When a nearest-neighbor N(O)–Cl(O) pair in α-alumina (charge +2, atom: Al with 3 O at 1.73 to 1.77 Å, 1 N at 2.11 Å and 1 Cl at 2.14 Å, 2.1 Å from the defect) is calculated with r²SCAN ΔSCF (remark: such values missed their lab check, which had only other elements), the EB(Al 2p) − EB(Al 2p, perfect crystal) is 1.06 eV, the Al 2p initial-state CLS vs. defect-free bulk is 1.17 eV and the core-hole screening component of the aluminum 2p XPS chemical shift vs. the defect-free crystal is -0.11 eV.